Computed values

Compound  Space group  System  Theory  Remark  ε(2+/1+) − E_v [eV]  E_c − ε(2+/1+) [eV]
Si2CN4  Aea2  Zn on C's site  HSE  the carriers may be the host's own; a charge may not be stable; the host's gap may be too narrow  0.46  5.33